Calculated properties

L12 Fe3Pt (space group Pm-3m), neutral Pt vacancy, 32-atom cell
functional: DFT (PBEsol)
average outward displacement of the defect's nearest neighbors: -0.062 angstrom
largest atomic shift in the host crystal: 0.074 angstrom

Ag6InSn (space group P4/mmm), neutral V_Ag defect (next to 8 Ag and 4 In), 32-atom supercell
functional: DFT (PBE)
average outward displacement of the defect's nearest neighbors: -0.040 angstrom
largest atomic shift in the host crystal: 0.077 angstrom